DFT results

Task: estimate the r²SCAN+rVV10 result for Ba1 Ge3 Se4 in #6.
Answer: bulk over shear modulus 1.62, longitudinal sound speed 3.39 km/s, transverse sound speed 1.97 km/s, mean sound speed 2.19 km/s, Debye temperature 219 K and minimum lattice thermal conductivity 0.46 W/(m K)

Q: What does r²SCAN+rVV10 give for C10H10S8 in P-1?
A: The energy above hull is 207 meV/atom, the cohesive energy is 4.37 eV/atom and the density is 1.73 g/cm³.

Task: estimate the DFT (r2SCAN) result for Al1 C1 Cr1 V1 in #186 (remark: metallic, and in good metals electrons carry most of the heat).
Answer: bulk over shear modulus 1.19, longitudinal sound speed 8.19 km/s, transverse sound speed 5.15 km/s, mean sound speed 5.67 km/s, Debye temperature 745 K and minimum lattice thermal conductivity 2.0 W/(m K)

Task: estimate the DFT (r2SCAN) result for Ga3 Pd1 Sc2 in #69.
Answer: colour CIELAB (L*) 76, colour CIELAB (a*) 4, colour CIELAB (b*) 5 and colour CIELAB (C*) 6

Q: What does r²SCAN+rVV10 give for Cl8 Na1 Sc3 in #166?
A: The mean Bader charge (Na) is 0.86 e, the mean Bader charge (Sc) is 1.77 e and the mean Bader charge (Cl) is -0.77 e.

Q: What does DFT (r2SCAN) give for PdNb4Se8 in P63/mmc?
A: The plasma frequency is 1.85 eV, the rms Fermi velocity is 1.99 ×10⁵ m/s, the resistivity times mean free path is 30.1 ×10⁻¹⁶ Ω m², the lowest plasma frequency is 1.79 eV, the highest plasma frequency is 1.95 eV and the resistivity times mean free path along best axis is 28.3 ×10⁻¹⁶ Ω m².

Task: estimate the DFT (r2SCAN) result for Sc3As2 in Pnma.
Answer: mean interband ε2 from 800 to 2500 nm 23

Q: What does DFT (r2SCAN) give for Ag1 Au3 Pt1 in #15?
A: The unscreened plasma energy of free electrons is 6.42 eV, the least unscreened plasma energy over polarisations is 5.77 eV, the lowest plasmon is 22.22 eV, the plasmonic quality −ε1/ε2 at 633 nm is 0.48, the sunlight absorbed by an opaque piece is 32 % and the daylight through a 10 nm film is 31 %.

Q: What does DFT (r2SCAN) give for P1 Pt1 Se2 Y4 in #10?
A: The mean Bader charge (Y) is 1.80 e, the mean Bader charge (Pt) is -2.19 e, the mean Bader charge (P) is -2.01 e and the mean Bader charge (Se) is -1.50 e.

Q: What does DFT (r2SCAN) give for Ba3 Pt1 Zn3 in #12?
A: The states at the Fermi level per eV per atom of its element (Ba 5d) is 0.84, the states at the Fermi level per eV per atom of its element (Pt 5d) is 0.14 and the states at the Fermi level per eV per atom of its element (Zn 3d) is 0.005.

Task: estimate the DFT (r2SCAN) result for C1 N1 Y4 in #74.
Answer: interband ε2 (3 eV) 4.6 and interband ε2 (5 eV) 5.6

Q: What does DFT (r2SCAN) give for Ag3 Mn1 Zn12 in #123?
A: The mean Bader basin volume (Mn) is 12.9 Å³, the mean Bader basin volume (Ag) is 17.7 Å³ and the mean Bader basin volume (Zn) is 13.9 Å³.

Q: What does DFT (r2SCAN) give for CuAu-type NiPt?
A: The elastic constant (C11) is 373 GPa, the elastic constant (C12) is 156 GPa, the elastic constant (C13) is 189 GPa, the elastic constant (C33) is 296 GPa, the elastic constant (C44) is 137 GPa and the elastic constant (C66) is 82.1 GPa.

Task: estimate the DFT (r2SCAN) result for AuIn2Ga2 in P4/mbm.
Answer: electrons per atom (filled shells, Ga 4s) 1.2, band centre from the Fermi level (filled shells, Ga 4s) -6.05 eV, electrons per atom (filled shells, Ga 4p) 2.1 and band centre from the Fermi level (filled shells, Ga 4p) -3.87 eV

Q: What does DFT (r2SCAN) give for Ga1 Pt4 Sr2 Zn3 in #115?
A: The permittivity at 633 nm (ε1) is -9.4 and the permittivity at 633 nm (ε2) is 18.

Task: estimate the DFT (r2SCAN) result for Ac1 Al1 Ir1 O6 in #149.
Answer: electron mass (in the ab plane) 6.1 m_e and electron mass (along c) 4.8 m_e

Q: What does DFT (r2SCAN) give for Ti3Ga5 in Cmcm?
A: The unscreened plasma energy of free electrons is 2.79 eV, the least unscreened plasma energy over polarisations is 2.70 eV, the lowest plasmon is 15.66 eV, the sunlight absorbed by an opaque piece is 46 %, the daylight through a 10 nm film is 25 % and the width of hyperbolic range is 0.00 eV.

Q: What does DFT (r2SCAN) give for Cu2 La1 Y3 in #123?
A: The absorption of a small sphere in water (400 to 700 nm) is 27 μm²/μm³ and the absorption of a small sphere in water (700 to 1350 nm) is 5.1 μm²/μm³.

Task: estimate the DFT (r2SCAN) result for Ag1 Au1 Se2 in #14.
Answer: resistivity times mean free path along worst axis 122 ×10⁻¹⁶ Ω m²

Q: What does DFT (r2SCAN) give for Ag1 Al1 Sc2 in #123?
A: The unscreened plasma energy of free electrons is 3.92 eV, the least unscreened plasma energy over polarisations is 3.81 eV, the lowest plasmon is 12.53 eV, the plasmonic quality −ε1/ε2 at 633 nm is 0.37, the sunlight absorbed by an opaque piece is 44 % and the daylight through a 10 nm film is 30 %.

Task: estimate the DFT (r2SCAN) result for Al2 Pt8 Zr1 in #71.
Answer: states at the Fermi level per eV per atom of its element (Zr 4d) 0.37, states at the Fermi level per eV per atom of its element (Pt 5d) 0.50 and states at the Fermi level per eV per atom of its element (Al 3p) 0.25

Q: What does r²SCAN+rVV10 give for CaAu2Cl8 in C2/c?
A: The electrons per atom (filled shells, Au 5d) is 9.0, the band centre from the valence band top (filled shells, Au 5d) is -3.60 eV, the electrons per atom (filled shells, Cl 3p) is 5.4 and the band centre from the valence band top (filled shells, Cl 3p) is -1.73 eV.

Task: estimate the DFT (r2SCAN) result for As1 P3 Sn2 Zn2 in #5.
Answer: mean Bader charge (Zn) 0.65 e, mean Bader charge (Sn) 0.98 e, mean Bader charge (As) -0.71 e and mean Bader charge (P) -0.85 e

Task: estimate the DFT (r2SCAN) result for CoIr in Pmma (remark: metallic, and in good metals electrons carry most of the heat).
Answer: bulk over shear modulus 2.21, longitudinal sound speed 5.16 km/s, transverse sound speed 2.74 km/s, mean sound speed 3.06 km/s, Debye temperature 392 K and minimum lattice thermal conductivity 1.1 W/(m K)